| compound | space group | theory | remark | formation energy from the elements [eV per atom] | lab value |
|---|---|---|---|---|---|
| monoclinic Ag2 Cd1 S3 Se1 Sn1 | Cm | vdW-DF3-opt1 | - | -0.38 | - |
| rhombohedral C1 Si3 Sn6 | R3m | HSE06 | - | 0.42 | - |
| Zr4PdAu | P4/mmm | HSE06 | - | -0.51 | - |
| rhombohedral Ag2 F6 Te1 | R-3 | rVV10 | - | -1.63 | - |
| cubic Br3 Mg3 P1 | Pm-3m | SCAN+rVV10 | - | -1.40 | - |
| trigonal Al1 Si1 Ta1 | P3_212 | LDA | doubtful: it includes the strain energy of another functional's geometry | -0.37 | - |
| Pb2Mg2STe2Se | Amm2 | PET-OMat-S (machine-learned potential) | - | -0.71 | - |
| tetragonal Hf2 In1 W1 | P4/mmm | r2SCAN | - | -0.18 | - |
| RhCu5 | P4/mmm | SevenNet-l3i5 (machine-learned potential) | - | 0.03 | - |
| rhombohedral Co4 Hf3 Zn1 | R-3m | r2SCAN | - | -0.34 | - |
| MgHg4SSe4 | R3m | vdW-DF2 | - | -0.29 | - |
| fluorite-type gold dialuminide | - | RPA@r2SCAN | - | -0.44 | formation enthalpy -30.2 kcal/mol (298 K) |
| Sr2SeH2 | I4/mmm | MACE-MPA-0 (machine-learned potential) | - | -1.15 | - |
| orthorhombic Mo2 Ni1 Rh1 | Pmm2 | mBEEF | doubtful: it includes the strain energy of another functional's geometry | -0.09 | - |
| monoclinic Pb4 S3 Se5 | Cm | rSCAN | doubtful: it includes the strain energy of another functional's geometry | -0.09 | - |
| monoclinic Ba2 Li2 S2 Se3 Zr1 | C2/m | BEEF-vdW | - | -1.73 | - |
| tetragonal Ir1 V1 | I4_1/amd | PBEsol | - | -0.44 | - |
| rhombohedral niobium gallium carbide | R3m | HSE06 | doubtful: it includes the strain energy of another functional's geometry | -0.68 | - |
| Cs2CaS2 | Ibam | HSE06 | - | -1.55 | - |
| cubic Au1 Co4 Sc1 | F-43m | PBEsol | - | -0.21 | - |
| orthorhombic titanium(II) telluride | Pnma | PBEsol | - | -0.74 | - |
| Hf2Ge | I4/mcm | r2SCAN+SOC | - | -0.72 | - |
| orthorhombic As1 Ga4 P1 Sb2 | Pmm2 | r2SCAN | - | -0.31 | - |
| monoclinic Ba3 Hf2 Se8 Sr1 | C2 | r2SCAN | - | -1.96 | - |
| cubic Ti1 V4 W1 | F-43m | PET-OMat-S (machine-learned potential) | - | -0.04 | - |
| monoclinic Ag1 Al6 Cu1 Ta4 | C2/m | r2SCAN | - | -0.21 | - |
| monoclinic Bi1 La1 Li2 S4 | P2/m | PET-MAD-S 1.6+D3(BJ) (machine-learned potential) | - | -1.57 | - |
| monoclinic Gd2 In2 S1 Se5 | Cm | HSE06+D3(BJ) | - | -1.35 | - |
| tetragonal Al1 Pt1 | P4/nmm | OFR2 | - | -0.95 | Al1 Pt1 (P213): formation enthalpy -47.95 kcal/mol (298 K) |
| Ni6SiAs | P4/mmm | r2SCAN | - | -0.28 | - |
| orthorhombic Au1 Cu5 Sn2 | Amm2 | r2SCAN | - | 0.03 | - |
| trigonal La1 Pd2 Sb2 Zr1 | P-3m1 | LDA | - | -0.97 | - |